{"compound": "the reaction cyclo[C(CH2CH2)CH(O)CHCHCHCH]* → cyclo[C(CH2CH)CH(O)CHCHCHCH]* + H* on Ru(10-11)", "method": "rev-vdW-DF2", "remark": "this method missed its lab check", "E_TS − E_IS, with the adsorbed reactant as initial state [eV]": 0.29}
{"compound": "H-transfer step from adsorbed CH₂CH(C)O to the Mo(111) surface, CH₂CH(C)O* → CHCH(C)O* + H*", "method": "r2SCAN+rVV10//rev-vdW-DF2", "remark": "the same calculation in rev-vdW-DF2 missed its lab check", "E_TS − E_IS, with the adsorbed reactant as initial state [eV]": 0.70}
{"compound": "H-transfer step from adsorbed CH₃C(CH₂)OH to the Rh(211) surface, CH₃C(CH₂)OH* → CH₃C(CH)OH* + H*", "method": "optB88-vdW//rev-vdW-DF2", "remark": "the same calculation in rev-vdW-DF2 missed its lab check", "E_TS − E_IS, with the adsorbed reactant as initial state [eV]": 0.51, "transition-state energy relative to the gas-phase reactant [eV]": -1.28}
{"compound": "breakdown of CHCCCHCHC already adsorbed on Ni/Si-terminated NiSi(111) into CHCHCCCH* and adsorbed C", "method": "optB88-vdW//rev-vdW-DF2", "remark": "the same calculation in rev-vdW-DF2 missed its lab check", "E_TS − E_IS, with the adsorbed reactant as initial state [eV]": 1.29}
{"compound": "reaction IrO(MeCp)* → Ir(MeCp)* + O* on Ir(211)", "method": "rev-vdW-DF2", "remark": "this method missed its lab check", "E_TS − E_IS, with the adsorbed reactant as initial state [eV]": 0.36}
{"compound": "reaction dmap* → CH3N(CH3)CH2C(CH3)O* + H* on Al-terminated θ-CuAl2(001)", "system": "dmap: 1-dimethylamino-2-propoxide", "method": "r2SCAN+rVV10//rev-vdW-DF2", "remark": "the same calculation in rev-vdW-DF2 missed its lab check; the saddle has no imaginary mode on a rigid slab", "E_TS − E_IS, with the adsorbed reactant as initial state [eV]": 1.96}
{"compound": "cleavage of chlorine from surface-bound SiCl₂N(CH₃)₂, with SiClN(CH₃)₂ and Cl both staying adsorbed, on C54-TiSi₂(111) terminated by silicon", "method": "rev-vdW-DF2", "remark": "this method missed its lab check", "E_TS − E_IS, with the adsorbed reactant as initial state [eV]": 0.63}